DFT results

- ordered TiW<sub>0.5</sub>Mo<sub>0.5</sub>S<sub>4</sub> (Imm2), neutral W-on-Ti antisite defect, 24-atom cell, μ<sub>i</sub> = μ<sub>i</sub>(pure element): r2SCAN+rVV10 (remark: doubtful: it includes the strain energy of another functional's geometry) E<sub>f</sub> 2.00 eV